First-principles data

crystal  case  functional  distance from the La atom to its nearest neighbour, O (charge +2) [Å]  displacement of the La atom from the lattice site (charge +2) [Å]
C-type Sc2O3  lanthanum incorporated on the scandium sublattice, site 8a, first coordination shell 6 × O, average site–O distance 2.12 Å  r²SCAN  2.30  0.08